Computed values

When ScRu2P2 [#139] is calculated with r²SCAN, the theoretical density is 7.00 g cm⁻³, the energy above the lowest-energy combination of other phases is -10 meV per atom, the cohesive energy Ec is 5.72 eV per atom and the total DOS at the Fermi energy is 0.36 per eV per atom.